Calculated properties

When a sheet of HfSTe (two layers, parallel, Te over Hf) is calculated with PBE+D3(BJ), the D(E) averaged from about 0.2 eV below to about 0.2 eV above EF is 0.216 states/eV per atom and the interlayer binding energy of the bilayer is 0.378 J/m2.